Calculated properties

Q: What does HSE06 give for the point defect V_Si in Si2N2O (Cmc2_1, no. 36) (charge -1, spin 1/2, about C1 symmetry, nucleus: O with 2 Si at 1.62 to 1.63 Å, 2.64 Å from the atom with the most spin) (remark: this charge is never the stable one)?
A: The smallest-magnitude principal value of the ¹⁷O hyperfine tensor is 0.02 MHz, the ¹⁷O A-tensor eigenvalue of intermediate magnitude is -0.06 MHz, the ¹⁷O A-tensor eigenvalue of largest magnitude is -19.4 MHz and the core-polarisation term of the isotropic ¹⁷O HFCC is 5.06 MHz.

Q: What does optB88-vdW//rev-vdW-DF2 give for the fragmentation of surface-bound Al(N(CH3)2)(acac) into Al(N(CH3)2) and acetylacetonate adsorbates on Al3Sc(111) terminated by aluminum and scandium (acac: acetylacetonate) (remark: the same calculation in rev-vdW-DF2 missed its lab check; DFT didn't follow the whole path)?
A: The activation barrier relative to the adsorbed reactant is 0.94 eV.

Q: What does DD-PBE0 on HSE06 geometries give for the V_C–O_C pair in 4H-SiC (4H polytype, charge -1, spin 1/2, on the hexagonal site of C and the quasi-cubic site of C, about Cs symmetry, nucleus: Si with 4 C at 1.88 to 1.92 Å, 4.15 Å from the atom with the most spin) (remark: the isotropic part lacks core polarization)?
A: The ²⁹Si Fermi contact term is -29.1 MHz and the ²⁹Si dipolar hyperfine coupling T (A∥ = a_iso + 2T) is -0.16 MHz.

Task: estimate the transition-state theory on rev-vdW-DF2//r²SCAN+rVV10 result for tetrakis(dimethylamido)hafnium adsorbed on a full inhibitor layer of bis(dimethylamino)dimethylsilane (bound by SiMe2(NMe2)2 + H* → SiC4H12N* + C2H7N; 1.8 per nm²), less one molecule per cell, on amorphous Al2O3 with 7.2 OH/nm² (A = 1.11 nm² per cell) (remark: not checked against measurements; crowded by its periodic images; one patch of a glass that a learned potential made; the slab has a lower form; with estimated vibrations).
Answer: Arrhenius E_des for intact molecular desorption at 250 °C 1.15 eV, decadic logarithm of the molecular desorption rate constant in s⁻¹ at 150 °C 8.5, decadic logarithm of the molecular desorption rate constant in s⁻¹ at 250 °C 11.2 and decadic logarithm of the molecular desorption rate constant in s⁻¹ at 350 °C 12.9